{"compound": "LaPt3Sn intermetallic", "space_group": "P2", "system": "aluminum at the tin position (AlSn), 1 in every 6 substituted", "method": "PBEsol", "remark": "doubtful: it relaxed to a cell whose proportions differ from the given one's by over 8%", "density of states within about 0.4 eV of the Fermi level [states/eV per atom]": 0.410}
{"compound": "rocksalt ZrN", "space_group": "Fm-3m", "system": "carbon at the nitrogen position (CN), 1 in every 16 substituted", "method": "r2SCAN", "density of states within about 0.4 eV of the Fermi level [states/eV per atom]": 0.310}
{"compound": "LaSnSe", "space_group": "I4/mmm", "system": "neutral Sn-on-Se antisite, 30-atom cell", "method": "PBEsol", "density of states within about 0.4 eV of the Fermi level [states/eV per atom]": 0.380}
{"compound": "TaRuRhGa", "space_group": "I-4m2", "method": "optB88-vdW", "density of states within about 0.4 eV of the Fermi level [states/eV per atom]": 0.332}
{"compound": "lanthanum iron aluminum carbide La2FeAlC", "space_group": "P4/mmm", "method": "rMS-RPBEl", "density of states within about 0.4 eV of the Fermi level [states/eV per atom]": 0.658, "spin polarisation near the Fermi level [%]": 4.93, "largest spin moment on one atom [μB]": 1.404}
{"compound": "Cu2HgSiSe2Te2", "space_group": "Fmm2", "method": "PBEsol", "density of states within about 0.4 eV of the Fermi level [states/eV per atom]": 0.160}
{"compound": "TaVMo6 intermetallic", "space_group": "P4/mmm", "system": "hafnium at the tantalum position (Hf_Ta), 1 in every 4 substituted", "method": "optB88-vdW", "density of states within about 0.4 eV of the Fermi level [states/eV per atom]": 0.582}
{"compound": "CoCu3Sn6 intermetallic", "space_group": "P21/c", "method": "LDA", "density of states within about 0.4 eV of the Fermi level [states/eV per atom]": 0.478}
{"compound": "barium tantalum oxide Ba2TaO4", "space_group": "I4/mmm", "system": "neutral vacancy on the oxygen sublattice (VO) (next to 1 Ta), 35-atom simulation cell", "method": "r2SCAN", "density of states within about 0.4 eV of the Fermi level [states/eV per atom]": 0.337}
{"compound": "Ti2Pt2NiCuZn2", "space_group": "P-4m2", "method": "r2SCAN", "density of states within about 0.4 eV of the Fermi level [states/eV per atom]": 0.674}
{"compound": "Ba2AgIn7 intermetallic", "space_group": "C222", "method": "r2SCAN", "density of states within about 0.4 eV of the Fermi level [states/eV per atom]": 0.358}
{"compound": "Mo2Pd10Cu3Ag intermetallic", "space_group": "Amm2", "method": "PBEsol", "remark": "doubtful: it relaxed to a cell whose proportions differ from the given one's by over 8%", "density of states within about 0.4 eV of the Fermi level [states/eV per atom]": 0.766, "energy of mixing from MoPd5Ag2 and MoPd5Cu2 in the I4/mmm structure [meV/atom]": 15.66}